1. α-cristobalite SiO₂(101) surface with 4.9 single silanol groups per nm², band of the torsion of OH bonded to Si (one mode per cell) at the reacting site after the step O-HfBr3* + H → O-HfBr2* + HBr (earlier: HfBr4 binds at O-H and loses Br as HBr), cell area 1.6 nm²: rev-vdW-DF2 (remark: not checked against measurements; the product may have lower forms) infrared intensity (per cell, field normal to the surface) 0.9 km/mol
2. amorphous indium gallium zinc oxide with an atomic ratio of In:Ga:Zn = 3:2:1, Ga atom (with a share of the trapped electrons; neighbours O at 1.81, 1.88 and 1.89 Å; nearest metal Zn at 2.70 Å; 3.35 Å from the defect) at interstitial H (charge -1; as a hydroxyl; nearest metals Zn at 2.2 Å, Zn at 2.4 Å, Zn at 2.5 Å, In at 3.0 Å and In at 3.1 Å): r²SCAN ΔSCF (remark: not checked against measurements; a learned potential made the glass; the structure isn't a minimum in HSE06; it may ionize in a larger cell; metals trap two of the electrons, and in HSE06 such forms are almost never as stable as charge +1; without the cell's charged background, about 0.2 eV higher per unit of positive charge) core-level Ga 2p binding-energy shift (relative to its element's mean in the defect-free film) -0.46 eV